Mn(SeO3)2 [P2_1/c, monoclinic]; r²SCAN+U; magnetic moment 0.33 μB per atom
KMn(SeO4)2 [P-1, triclinic]; r²SCAN; NN Se–O separation 1.61 Å; NN Mn–O separation 1.91 Å; NN K–O separation 2.79 Å
Ag2TeS3 [Cc]; r²SCAN (remark: without LO-TO splitting); highest optical phonon frequency at Γ 364 1/cm
CdZnSe2 [I-42d, tetragonal], hole carriers; r²SCAN with spin–orbit coupling; Seebeck coefficient S at T = 300 K and doping concentration 1e+18 cm⁻³ 502 μV/K; Seebeck coefficient S at T = 300 K and doping concentration 1e+19 cm⁻³ 308 μV/K; Seebeck coefficient S at T = 300 K and doping concentration 1e+20 cm⁻³ 136 μV/K; Seebeck coefficient S at T = 300 K and doping concentration 1e+21 cm⁻³ 47 μV/K